First-principles data

sphalerite (zinc monosulfide), vacancy-Ag pair (V_Zn–Ag_Zn), minimum-energy configuration at every charge state by hybrid DFT (HSE06) (remark: it may have changed its form; not checked against measurements) -> (-1/-2) transition level above the valence band maximum under -2% biaxial (001) in-plane strain, for the lowest-energy orientation 1.572 eV